Simulation summary

Compound & Space group & Theory & Colour CIELAB (L*) & Colour CIELAB (a*) & Colour CIELAB (b*) & Colour CIELAB (C*) \\
\hline
PdIrLa$_{4}$ & P2$_{1}$/m & DFT (r2SCAN) & 78 & 1 & 12 & 12 \\
Ga$_{3}$MgY$_{4}$ & P4/mmm & DFT (r2SCAN) & 81 & 0.00 & 2 & 2 \\
BaRh4P2 & P42/mnm & DFT (r2SCAN) & 82 & 0.00 & 4 & 4 \\
Zr$_{9}$S$_{2}$ & I4$_{1}$/amd & DFT (r2SCAN) & 80 & 0.00 & 3 & 3 \\
PtRh$_{2}$Mg$_{3}$ & Cmmm & DFT (r2SCAN) & 83 & -1 & 5 & 5 \\
CrHo$_{3}$B$_{7}$ & Cmcm & DFT (r2SCAN) & 71 & -1 & 3 & 3 \\
Ga$_{3}$Ru$_{4}$Sc & Pmmm & DFT (r2SCAN) & 68 & 0.00 & -6 & 6 \\
Fe$_{2}$LuB$_{2}$ & I4/mmm & DFT (r2SCAN) & 79 & -2 & 4 & 4 \\
Zn$_{8}$Au$_{6}$Pd & R$\bar{3}$ & DFT (r2SCAN) & 89 & 1 & 7 & 7 \\
SrPd8Cu4 & I4/mmm & DFT (r2SCAN) & 79 & 1 & 4 & 4 \\
AlMn$_{3}$C$_{2}$ & P6$_{3}$/mmc & DFT (r2SCAN) & 77 & 0.00 & 1 & 1 \\
BaPtAl2 & R-3m & DFT (r2SCAN) & 75 & -3 & 16 & 16 \\